Computed values

Calculations on Na2ThBr6 (P-31m, no. 162) with BEEF-vdW yield a C33 of 13.93 GPa, a C44 of 2.58 GPa and a ν (Hill average) of 0.285.
With PBEsol, we obtain for TaRhCo (P63/mmc, no. 194) a C33 of 474.5 GPa, a C44 of 67.78 GPa, a ν (Hill average) of 0.338, a longitudinal acoustic velocity (polycrystalline average) of 5.363 km s⁻¹, a transverse elastic wave velocity in the polycrystal of 2.654 km s⁻¹ and a Debye characteristic temperature from elastic data of 372.6 K.
With PBEsol, we obtain for Zn3Al2Se6 (R3) a C33 of 102.4 GPa, a C44 of 21.72 GPa, a ν (Hill average) of 0.270, a longitudinal acoustic velocity (polycrystalline average) of 4.054 km s⁻¹, a transverse elastic wave velocity in the polycrystal of 2.277 km s⁻¹ and a Debye characteristic temperature from elastic data of 263.9 K.
Calculations on Ba2AuO2Cl (R-3m, no. 166) with PBEsol yield a C33 of 62.97 GPa, a C44 of 11.64 GPa, a ν (Hill average) of 0.365, a longitudinal acoustic velocity (polycrystalline average) of 3.329 km s⁻¹, a transverse elastic wave velocity in the polycrystal of 1.534 km s⁻¹ and a Debye characteristic temperature from elastic data of 175.7 K.